Simulation summary

Compound & Space group & Functional & Result \\
\hline
Ga1 La1 Mg2 O5 & P$\bar{1}$ & r2SCAN & volume 11.8 Å³ per atom \\
Cr1 O5 Ru1 & P$\bar{1}$ & r2SCAN+rVV10 & net magnetic moment 0.03 μB per atom \\